compound, case, method, remark, "ε(0/-1) − E_VBM, Si₀.₅Ge₀.₅ [eV]"
regular Si-Si bond site in the near-interface region of SiO₂ on (001)-oriented Si₀.₅Ge₀.₅ pseudomorphically strained to Si, "1.5 Å into the Si0.5Ge0.5 from interface 1, at a site bonded to 1 Ge + 1 O + 2 Si", TASK, one site in one model; the same calculation in HSE06 missed its lab check, 0.63